First-principles data

| Formula | Symmetry | Theory | R(450 nm) [%] | R(550 nm) [%] | R(633 nm) [%] | R(650 nm) [%] |
|---|---|---|---|---|---|---|
| CRu₂Sn₂Y₂ | C2/m | r2SCAN | 42 | 42 | 47 | 48 |
| Y3Ag3Al8 | Immm | r2SCAN | 60 | 58 | 60 | 60 |
| Au₂CaGa | Pnma | r2SCAN | 60 | 57 | 57 | 58 |
| CoNi₄Zn | P4/mmm | r2SCAN | 63 | 63 | 67 | 68 |
| AgBaPdSr | F4̄3m | r2SCAN | 50 | 47 | 46 | 47 |
| Cu₃InLa₂Sn₄ | P4̄m2 | r2SCAN | 56 | 56 | 56 | 56 |
| La2Pd3AuSb4 | P-4m2 | r2SCAN | 50 | 53 | 52 | 51 |
| Fe₅Zr | P6/mmm | r2SCAN | 51 | 56 | 60 | 60 |